Calculated properties

Task: estimate the r2SCAN+rVV10 result for a free-standing (-101) film of 8 cation layers cut from monoclinic (P21/c) HfO2 (with 4 H2O taken up on each face per 35 Å² cell) (remark: not checked against measurements).
Answer: surface stress along the 5.18 Å cell edge (tensile positive) 0.46 N/m and tension-positive surface stress at right angles to the cell's 5.18 Å side -0.07 N/m